Computed values

Within DFT-r2SCAN, a C dangling bond (backed by three Si) near the interface of nitrided SiO2 on the polar faces of 4H-SiC (0.9 Å into the 4H-SiC from interface 2, the C face, (000-1), of 4H-SiC against nitrided SiO2, total charge 0, reaction: C• + H2 → C-H + H) (remark: one path at one site in one model; only H's modes are counted; the same calculation in HSE06 missed its lab check) is found to have a ΔE_ZPE‡ (forward, H) of -0.144 eV, a change in forward barrier height due to zero-point energy, deuterated of -0.102 eV, a ZPE correction to the reverse activation energy (H) of -0.076 eV, a zero-point energy correction to the reverse barrier for deuterium of -0.053 eV, a ΔZPE of reaction for H of -0.068 eV and a reaction ZPE change, products minus reactants, with D of -0.048 eV. Within DFT-HSE06, B on Ge's site in alpha-quartz GeO2 (P3121) (charge 0, spin 1/2, about C1 symmetry, nucleus: O with 1 Ge at 1.78 Å, with the most spin) is found to have an oxygen-17 hyperfine interaction tensor eigenvalue closest to zero of 98.9 MHz, a ¹⁷O A-tensor eigenvalue of intermediate magnitude of 102 MHz, a largest-magnitude principal value of the ¹⁷O hyperfine tensor of -312 MHz and a core-polarisation term of the isotropic ¹⁷O HFCC of 117 MHz. Within transition-state theory on HSE06-D3(BJ)//r2SCAN+rVV10, the reaction O-H* + Ta(NMe2)5 → O-Ta(NMe2)4* + HNMe2 (Ta(NMe2)5 = pentakis(dimethylamido)tantalum) at a full inhibitor layer of acetic acid (bound by AcOH + OH* → C2H3O2* + H2O; 3.4 per nm²) on OH-terminated amorphous SiO2 (4.1 OH nm⁻²) (1.45 nm² surface unit cell, gas-phase pressure of 10 Pa) (remark: not checked against measurements; one patch of a glass that a learned potential made; the slab has a lower form; with estimated vibrations) is found to have a log10(net TOF / s⁻¹) at 150 °C, without competing reactions of -18.5, a log10(net TOF / s⁻¹) at 250 °C, without competing reactions of -16.0 and a log10(net TOF / s⁻¹) at 350 °C, without competing reactions of -14.2. Within r2SCAN with semicore states, an O atom (bonded to 3 In at 2.02 to 2.27 Å) in amorphous InZnO_x (In/Zn = 1/1) (pristine, quenched model 2) (remark: such values missed their lab check; a learned potential made the glass) is found to have an oxygen-17 quadrupolar coupling C_Q of 6.06 MHz.